β-Si3N4 in P63/m, interstitial Pt / DD-RSH-CAM / r_min(Pt–N), charge state q = +2 2.40 Å / r_min(Pt–N), charge state q = +1 2.37 Å / r_min(Pt–N), charge state q = 0 2.37 Å / r_min(Pt–Si), charge state q = -2 2.47 Å